We ran r2SCAN+U on the (101) surface of FeMoF6 (P4122) (remark: may be polar) and found that its surface energy is 0.52 J m-2.